Calculated properties

Compound & Case & Method & Remark & Result \\
\hline
amorphous mixed oxide of indium, gallium and zinc in the atomic proportions 2:1:3 & O atom (bonded to 2 In and 2 Zn; to 1 In and 2 Zn without the defect; 3.39 Å from the defect) at interstitial H (charge +1; as a hydroxyl; nearest metals Zn at 2.3 Å, Zn at 2.3 Å, Zn at 2.7 Å, Zn at 2.7 Å and Ga at 2.8 Å) & HSE06 on r2SCAN geometries & such values missed their lab check; a learned potential made the glass & ¹⁷O C_Q -1.99 MHz \\
tetragonal (P42/nmc) ZrO2 with Ge on 12.5% of the cation sites, with the dopants filling adjacent cation planes in turn, normal to the polar phase's a axis & stress-free, Zr28Ge4O64 cell & HSE06 & not checked against measurements; the tetragonal cell is distorted, and is tetragonal only on average & min(apc, bpc, cpc) 5.068 Å; middle pseudocubic lattice parameter 5.075 Å; longest pseudocubic lattice parameter 5.176 Å \\
CH2CN* dissociation into CH2* and CN* on the Ni/Si-terminated NiSi(111) surface & - & harmonic transition-state theory on RPBE//rev-vdW-DF2 & - & log10 kf(200 °C) in s⁻¹ -7.9; log10 kf(300 °C) in s⁻¹ -4.2; log10 kf(400 °C) in s⁻¹ -1.6; log10 of the reverse rate constant in s⁻¹ at 300 °C, per site at unit coverages -5.5 \\
regular Si atom (as a self-trapping site) near the interface of monoclinic HfO2(001) on amorphous SiO2 & 0.6 Å into the amorphous SiO2 from interface 1, at a site bonded to 4 O & TASK & one site in one model; shallow levels aren't counted; includes a wider rearrangement of the stack; the carrier is trapped on other atoms nearby & equilibrium defect charge state for EF at the monoclinic HfO2 VBM 2 e; q_stable (EF at CBM of m-HfO2) -2 e \\
reaction OH* → H* + O* on Si-terminated tetragonal MoSi2(112) precovered with 12.1 O per nm² & 1.24 nm² cell & RPBE//rev-vdW-DF2 & the surface itself rearranges; the layer rearranges into a higher form than its reference, and a lower one may exist; the layer has a lower arrangement that the search missed; the barrier may be too high, as the path starts above the reactants' lowest state; may include a further rebuilding of the surface & Ea from the adsorbed reactant 2.01 eV; activation energy of the reverse reaction from the separately adsorbed products 1.25 eV \\
the gas-phase dissociative electron attachment e⁻ + SnMe3(OSiMe3) → SnMe2(OSiMe3) + CH3⁻ & - & r2SCAN-D4//ωB97X-D3(BJ) & not checked against measurements & thermodynamic threshold energy at 0 K 2.78 eV \\
the second transition state in the aqueous cleavage of the Ge-N bond of Ge(OH)3-NH2 (a cluster model of the oxidised surface of a nitride of Ge) by OH⁻ & 3 further explicit waters, etchant at 1 mol/L, associative path; at this point: H transfer & ωB97M-V/SMD//B3LYP-D4 & - & Wiberg bond order (WBO) of the germanium–nitrogen bond to the leaving group 0.59; intrinsic atomic orbital (IAO) charge on the Ge center 1.68 e; IAO partial charge of the leaving nitrogen atom -0.85 e \\
low-density non-crystalline InGaZnO4 (mass density 5.24 g/cm³) & Ga atom (bonded to 4 O at 1.83 to 1.86 Å), defect-free, quenched sample 3 & r2SCAN & such values missed their lab check; a learned potential made the glass & ⁷¹Ga C_Q 10.3 MHz; η (EFG) 0.35 \\
Ge–O bond breaking mediated by two HF in the GeO2 model compound Ge(OH)3-OGe(OH)3 in water & 3 further explicit waters, etchant at 1 mol/L, its parts already together, associative path & ωB97M-V/SMD//B3LYP-D4 & this method missed its lab check & gas-phase electronic contribution to the activation free energy at 25 °C -63.3 kJ/mol; solvation contribution to the Gibbs free energy of activation (implicit solvent, 25 °C) 23.7 kJ/mol; zero-point energy contribution to the Gibbs free energy of activation at 25 °C 10.2 kJ/mol; thermal enthalpy contribution to the Gibbs free energy of activation at 25 °C -6.0 kJ/mol; entropy correction (-TΔS) to the Gibbs activation energy at 25 °C 70.7 kJ/mol \\
tetragonal (P42/nmc) ZrO2 with Lu on 12.5% of the cation sites and Nb on 12.5% of the cation sites & stress-free, one quasi-random Zr24Lu4Nb4O64 cell & LDA & the same calculation in r2SCAN+rVV10 missed its lab check & energy referenced to the polar Pca21 structure -11.9 meV per formula unit \\
c-BP & Si(B), charge +1, no free-carrier scattering, 1e20 defects/cm³ & PBEsol (partly with r2SCAN force constants) + T-matrix and Boltzmann transport & the same calculation in r2SCAN missed its lab check on dopants that give free carriers & κph at T = 200 K 493 W/mK; κph at T = 400 K 206 W/mK; κph at T = 600 K 137 W/mK \\
product complex for the gas-phase ligand-exchange reaction VOCl3 + Zn(C2H5)2 → VO(C2H5)Cl2 + Zn(C2H5)Cl & singlet & ωB97M-V//ωB97X-D3(BJ) & not checked against measurements & enthalpy minus the summed enthalpies of the isolated reactants, all at 298 K -100.7 kJ/mol \\